When rhombohedral TlAlSSe [R3m] (keeping the TlGaSSe lattice) is calculated with PBEsol (remark: without LO-TO splitting), the maximum zone-center phonon frequency (no LO-TO splitting) is 350 cm⁻¹.